First-principles data

According to HSE06 hybrid DFT, Lu2O2(CO3) in Fmm2, No. 42 has a calculated direct band gap of 5.92 eV and a calculated band gap including spin-orbit coupling of 5.84 eV.
According to r2SCAN+rVV10, Ba12Pd5Pt in C2/m, No. 12 has an elastic constant C11 of 31.5 GPa, an elastic constant C12 of 11.2 GPa, an elastic constant C13 of 8.1 GPa, an elastic constant C22 of 31.5 GPa, an elastic constant C23 of 8.0 GPa and an elastic constant C33 of 17.8 GPa.
According to r2SCAN meta-GGA, ZrPdPt in Cmcm, No. 63 has a D(E_F) of 0.51 per eV per atom.
According to r2SCAN meta-GGA, CuAg5Zn2 in Amm2 has a ρλ figure of merit along the worst transport axis of 11.7 ×10⁻¹⁶ Ω m².
According to r2SCAN meta-GGA, La3Au7Ga4 in C2/m, No. 12 has a D(E_F) of 0.55 per eV per atom.
According to r2SCAN+rVV10, CH6MnN10 in P21/c has an average Bader volume of Mn of 9.6 Å³, an average Bader volume of C of 10.0 Å³, an average Bader volume of N of 14.1 Å³ and an average Bader volume of H of 4.5 Å³.
According to r2SCAN meta-GGA, Sc4Al3Ge in Pmm2, No. 25 has a plasma frequency ω_p of 3.09 eV, a root-mean-square Fermi velocity of 3.16 ×10⁵ m/s, a resistivity–mean free path product (ρλ) of 17.0 ×10⁻¹⁶ Ω m², a minimum plasma frequency of 2.42 eV, a maximum Drude plasma frequency of 4.02 eV and a best-axis ρλ of 10.4 ×10⁻¹⁶ Ω m².
According to r2SCAN+rVV10 shifted to the HSE06 gap, K2ScHBr6 in P-1, No. 2 has a n_∞ of 1.80, a high-frequency dielectric constant ε_∞ of 3.24, a refractive index n (λ = 589 nm) of 1.85, a long-wavelength birefringence of 0.160, an optical birefringence at 589 nm of 0.181 and an Abbe's number of 24.
According to r2SCAN meta-GGA, SmPdSi in Pnma has an elastic constant C44 of 68.1 GPa, an elastic constant C55 of 57.2 GPa and an elastic constant C66 of 48.4 GPa.
At the r2SCAN meta-GGA level, HoBi2O4Br in P4/mmm shows a Pugh's ductility index (B/G) of 1.77, a P-wave velocity V_P of 3.91 km/s, a shear sound velocity of 2.22 km/s, a Debye velocity of 2.46 km/s, a Θ_D of 284 K and a theoretical minimum κ_L of 0.69 W m⁻¹ K⁻¹.
According to r2SCAN meta-GGA, Cs3AcNp2O9 in P-3m1 has a volume of 17.9 Å^3/atom.
At the r2SCAN meta-GGA level, CuMg14AlO16 in Pmmm, No. 47 shows an electric field gradient V_zz at Cu of 9.57 ×10²¹ V/m², a η of the EFG at Cu of 0.28, a modulus of the copper nuclear quadrupole coupling e²Qq/h of 50.9 MHz, a position of the highest-frequency peak in the copper NQR spectrum of 25.8 MHz, an electric field gradient V_zz at Al of -4.38 ×10²¹ V/m² and a η of the EFG at Al of 0.57.